Simulation summary

Ca2Ni4InGe3 (P-4m2)
functional: r²SCAN
reflectivity for light of wavelength 450 nm: 45 %
reflectivity for light of wavelength 550 nm: 56 %
reflectivity for light of wavelength 633 nm: 60 %
reflectivity for light of wavelength 650 nm: 60 %

tetragonal IrLa₅S₄ (#139)
functional: r2SCAN+rVV10
reflectivity for light of wavelength 450 nm: 29 %
reflectivity for light of wavelength 550 nm: 26 %
reflectivity for light of wavelength 633 nm: 27 %
reflectivity for light of wavelength 650 nm: 30 %

tetragonal Sn₄AuNi₃Y₂ (#115)
functional: r²SCAN
reflectivity for light of wavelength 450 nm: 45 %
reflectivity for light of wavelength 550 nm: 47 %
reflectivity for light of wavelength 633 nm: 45 %
reflectivity for light of wavelength 650 nm: 46 %

orthorhombic Au₅Ba₂Ge (#44)
functional: r²SCAN
reflectivity for light of wavelength 450 nm: 45 %
reflectivity for light of wavelength 550 nm: 47 %
reflectivity for light of wavelength 633 nm: 48 %
reflectivity for light of wavelength 650 nm: 48 %

trigonal Ga₂Pt₂YLi (#164)
functional: r²SCAN
reflectivity for light of wavelength 450 nm: 44 %
reflectivity for light of wavelength 550 nm: 62 %
reflectivity for light of wavelength 633 nm: 58 %
reflectivity for light of wavelength 650 nm: 57 %

tetragonal Au₂Pd₅Cr (#139)
functional: r²SCAN
reflectivity for light of wavelength 450 nm: 53 %
reflectivity for light of wavelength 550 nm: 58 %
reflectivity for light of wavelength 633 nm: 64 %
reflectivity for light of wavelength 650 nm: 65 %

monoclinic Zn₂MgSr₂ (#15)
functional: r²SCAN
reflectivity for light of wavelength 450 nm: 62 %
reflectivity for light of wavelength 550 nm: 76 %
reflectivity for light of wavelength 633 nm: 77 %
reflectivity for light of wavelength 650 nm: 77 %

La6CoIrPt2 (R3)
functional: r²SCAN
reflectivity for light of wavelength 450 nm: 41 %
reflectivity for light of wavelength 550 nm: 53 %
reflectivity for light of wavelength 633 nm: 55 %
reflectivity for light of wavelength 650 nm: 55 %